crystal & space group & case & method & result & experiment \\
\hline
monoclinic Bi4As3Te & Pm & (10-2) facet & RPBE & surface energy σ 0.10 J/m2 & - \\
rhombohedral AgAsO3 & R-3 & - & HSE06 & calculated bandgap energy 2.17 eV & - \\
tetragonal CeCu4Al2 & I4/mmm & - & r²SCAN, from the Fermi surface & average Drude plasma frequency 2.98 eV & - \\
monoclinic AgGaGe2Se6 & Cc & - & r2SCAN & calculated bandgap energy 1.53 eV & AgGaGe2Se6 (phase not stated): optical gap 2.32 eV (single crystal, 100 K) \\
spinel cobalt manganite & - & - & r²SCAN+U, with faces that a learned potential relaxed and DFT didn't & E_form of a 5 nm particle from MLFF-relaxed slabs not re-relaxed in DFT -1.720 eV per atom & - \\
monoclinic Zn3(AsO4)2 (trizinc diarsenate) & P2_1/c & - & HSE06 & calculated lowest direct bandgap 4.57 eV; calculated Eg^SOC 4.40 eV & - \\
orthorhombic Y3InTe6 & Pnnm & - & r2SCAN & B0 53 GPa & - \\
tetragonal Zr4NbTe4 & I4/m & - & r2SCAN & formation energy per atom -0.93 eV per atom & - \\
cubic MnNi7 & Fm-3m & (100) facet & r2SCAN & surface energy σ 2.48 J/m2 & - \\
monoclinic PbZrO4 & P2_1 & - & r2SCAN & magnetic moment per atom 0.00 Bohr magnetons per atom & - \\
cubic W3Mo & Fm-3m & - & r2SCAN & magnetic moment per atom 0.00 Bohr magnetons per atom & - \\
cubic GdPd2In & Fm-3m & - & r2SCAN & magnetic moment per atom 0.00 Bohr magnetons per atom & - \\